{"compound": "[Te(HO2)2(OH)2(H2O)] dissolved in water", "system": "distorted square pyramidal, singlet, ligand bound by 2 O, protonated at O ×2; ligand, in any protonation state: peroxide", "method": "B3LYP-D4/C-PCM with no outer waters", "bond distance d(O–H) for the H with the most positive atomic charge [angstrom]": 0.976, "ZPVE [kJ mol⁻¹]": 217.4, "number of atoms coordinated to Te": 5}
{"compound": "InMe3 adsorbed on α-quartz SiO2(0001) with 9.7 F per nm²", "system": "intact molecule, surface coverage 0.70 nm^-2", "method": "HSE06-D3//r²SCAN+rVV10", "remark": "not checked against measurements", "E_ads (negative for stable adsorption) [eV]": -0.43}